Simulation summary

Hf3Ge2 (P4/mbm); r²SCAN+D4; a: 7.105 Å; unit cell dimension c: 3.696 Å [experimental value: a = 7.06, c = 3.72 Å (U3Si2 type)]
otavite (CdCO3) (R-3c); vdW-DF3-opt2; a: 4.971 Å; unit cell dimension c: 16.148 Å [experimental value: a = 4.92, c = 16.298 Å (calcite type (otavite), 299 K, X-ray diffraction)]